Crystal & Space group & Case & Method & Remark & Result \\
\hline
heavily doped InAs (F-43m) with 3.12% substitution of In by C ([C] = 5.6×10²⁰ cm⁻³) & - & periodic array of neutral dopants, at the undoped r2SCAN+rVV10 lattice, no spin-orbit coupling & DFT-r2SCAN & not checked against measurements; its carriers are neither clearly free nor bound; the conduction band edge is ill-defined & shift of the lowest split CBM level upon doping -0.430 eV; spectral weight of the lowest CBM-derived level 68 %; change in energy on doping of the second-lowest level arising from the conduction band edge splitting 0.681 eV; spectral weight carried by the second-lowest level arising from the conduction-band-edge splitting 25 % \\
the gas-phase reaction SiH4 + H2O → SiH3(OH) + H2 & - & - & PBE0-D3(BJ) & - & absolute value of the TS imaginary frequency 1225 cm-1; TS O-H bond distance (cleaving bond) 1.115 Å; TS Si-H bond distance (cleaving bond) 1.748 Å; length of the incipient H-H bond at the saddle point 1.157 Å; R$_{TS}$(Si-O) for bond formation 1.874 Å \\
atomic N adsorbed on bare monoclinic HfO2(001) & - & coverage 0.95 per nm² & r²SCAN+rVV10 & the surface is metastable, as it has a lower form; a bond of the surface opens & surface distortion energy 1.35 eV; adsorbate-surface interaction energy E$_{int}$ at the adsorbed geometry -3.89 eV; non-local van der Waals contribution to the adsorption energy -0.13 eV; ZPE change on adsorption 0.09 eV; highest harmonic wavenumber of the adsorbate 1071 cm-1 \\
gallium(III) arsenide & - & zinc substituting for gallium ($\mathrm{Zn_{Ga}}$), charge -1, no free-carrier scattering & r²SCAN + T-matrix and Boltzmann transport & this method missed its lab check on dopants that give free carriers; the defect's scattering is probably a little low; the change in the bonds probably reaches beyond the atoms calculated & defect density required to reduce the lattice thermal conductivity by 10% at 300 K 1.1e+20 per cm³ \\
clean (110) facet of W & - & MoCl5 adsorbed on a full inhibitor layer of 1,3-diisopropylimidazol-2-ylidene (bound by IiPr → C9H15N2* + ½ H2; 1.3 per nm²), 1.48 nm² cell, gas at 10 Pa & transition-state theory on rev-vdW-DF2//r²SCAN+rVV10 & not checked against measurements; the inhibitors move aside, over an unknown barrier; with estimated vibrations & log10(equilibrium coverage) of the molecularly adsorbed species at 400 °C, as a fraction of sites and with reactions neglected 0.0 \\
gas-phase ion-pair formation e⁻ + C6H6 → Ph⁺ + H⁻ + e⁻ & - & parent molecule: benzene & r²SCAN-D4//ωB97X-D3(BJ) & not checked against measurements & thermochemical threshold E$_{th}$(0 K) 12.12 eV \\
I3 La4 Si4 & C2/m & r2SCAN structure, axes b < c < a & HSE06 + Boltzmann transport with a constant mean free path & not checked against measurements; without dispersion, so weakly bound layers or chains may lie too far apart & three-axis average of the transverse orbital MR at a field-mean free path product of 100 T nm 5.2 %; three-axis average of the transverse orbital MR at a field-mean free path product of 1000 T nm 120 %; orbital contribution to the longitudinal magnetoresistance at Bλ = 100 T nm, averaged over x, y and z 3.4 %; orbital contribution to the longitudinal magnetoresistance at Bλ = 1000 T nm, averaged over x, y and z 45 % \\
amorphous mixed oxide of indium, gallium and zinc in the atomic proportions 3:1:1 & - & mean spectrum of 32 random O atoms, defect-free, 1 eV broadening, energy scale calibrated to ZnO's measured peak & LAK with a full core hole on r²SCAN geometries & not checked against measurements; a learned potential made the glass & O K-edge XAS peak cross-section (1st of 2 peaks) 0.89 Mb; O K-edge absorption cross section at the 2nd of 2 peaks 0.72 Mb \\
single Ni atom on suspended single-layer 1H-MoSe$_{2}$ with one V_Se in the top face & - & where it lands from above, in a periodic sheet of 80 atoms & r²SCAN+rVV10 & - & top filled electronic level, measured from the vacuum level on the side where the atom sits -5.46 eV; E$_{LUMO}$ vs. vacuum level on the side with the atom -4.29 eV \\
vacancy-compensated Cd-doped Pca2₁ HfO$_{2}$, Cd on 3.12% of cation sites and vacancies on 1.56% of O sites & - & stress-free, one quasi-random Hf31CdO63 cell & DFT-PBEsol & - & mean strain-clamped static permittivity, electronic plus ionic 22.1; clamped static relative permittivity along a (long axis) 19.9; low-frequency dielectric constant along [010], clamped cell 23.9; polar-axis (c) static dielectric constant, strain-clamped 22.5 \\
electron-attachment-induced cleavage of vapor-phase GaF$_{2}$Br into neutral GaF$_{2}$ and the atomic bromine anion & - & - & ωB97M-V//ωB97X-D3(BJ) & not checked against measurements & thermochemical threshold E$_{th}$(0 K) 0.23 eV \\
single gas-phase pair of neutral As and Y atoms & - & lowest electronic state found, relative to the separate atoms & scalar-relativistic MP2 & not checked against measurements; less sure, as one determinant describes the pair poorly & V(r = 1.4 Å) 30.77 eV \\
CH2CHCH2 adsorbed on Cu(111) & - & - & r²SCAN+rVV10//rev-vdW-DF2 & the same calculation in rev-vdW-DF2 missed its lab check & ΔE$_{f}$ [CH$_{4}$(g)/H$_{2}$(g) reference] 3.03 eV \\
C2/m β-Ga$_{2}$O$_{3}$ as a free-standing (100) film of 6 cation layers & - & indexed on a 12.2 × 3.0 × 5.8 Å cell, 2×1 cell, with 2 HF taken up on each face per 35 Å² cell & r²SCAN+rVV10 & not checked against measurements & average bond length of surface H$_{2}$O bonded to 1 metal atom 1.99 Å; average Bader charge per surface H$_{2}$O with 1 cation neighbor 0.08 e \\
amorphous InGaZnO$_{4}$ generated with a cooling rate of 270 K/ps & - & O atom (bonded to 1 In, 1 Ga and 1 Zn; 3.95 Å from the defect) at an O vacancy (charge +2; the missing O was bonded to 2 In and 2 Zn; nearest metals In at 2.2 Å, In at 2.4 Å, Zn at 2.7 Å, Zn at 2.9 Å and Zn at 3.1 Å) & HSE06 on r²SCAN geometries & such values missed their lab check; a learned potential made the glass & ¹⁷O C_Q 4.72 MHz \\
cyclo[C(CHCH$_{3}$)CHCHCHCHCH](ads) + O(ads) → cyclo[C(CHCH$_{2}$)CHCHCHCHCH](ads) + OH(ads) on Mo(110) & - & - & r²SCAN+rVV10//rev-vdW-DF2 & the same calculation in rev-vdW-DF2 missed its lab check & activation barrier from reactants adsorbed at infinite separation 1.17 eV \\